Computed values

Calculations on the (10-10) surface of CoRh (P63/mmc, #194) (4.6 Å slab) with PBE yield a vacuum work function of 4.9 eV. Calculations on the (10-10) surface of NiAs-type CrTe (10.5 Å slab) with r2SCAN yield a vacuum work function of 4.6 eV. Calculations on the (010) surface of Pd2GeSi (Pmc21) (18.5 Å film) with PBEsol yield a vacuum work function of 4.4 eV. With PW91, we obtain for the (0001) surface of dhcp Cu (14.5 Å slab) a vacuum work function of 4.8 eV. Measurements on Cu (phase not stated) find a work function of 4.65 eV (clean surface in vacuum). Calculations on a (001) slab of Si2Ti (about 8 Å thick, with vanadium in place of the outermost titanium) with LDA yield a vacuum work function of 4.3 eV. Calculations on a 2D sheet of IMoP (P63mc, #186) (thickness of 4 layers) with LDA (remark: doubtful) yield a vacuum work function of 3.7 eV. Calculations on the (100) surface of CN2NbW2 (C2, #5) (9.1 Å slab) with PBE yield a vacuum work function of 3.6 eV. With PBEsol, we obtain for the (100) surface of CoP2PtW2 (Pmn21, #31) (7.9 Å slab) a vacuum work function of 5.1 eV. With PBE, we obtain for the (11-20) surface of CaGe2 (P-3m1, #164) (18.3 Å slab) (remark: doubtful: the k-mesh, or the interpolation on it, may be too coarse) a vacuum work function of 3.9 eV. With RPBE+D3, we obtain for a 2D sheet of GeSSe (P3m1, #156) (thickness of 3 layers) (remark: doubtful) a vacuum work function of 5.4 eV. With rev-vdW-DF2, we obtain for a 2D sheet of PbSe3Sn (R3m, #160) (thickness of 3 layers) (remark: doubtful) a vacuum work function of 5.9 eV. Calculations on the (11-20) surface of GeSi2C2Sn (P3m1) (7.0 Å film) with PBEsol yield a vacuum work function of 4.7 eV.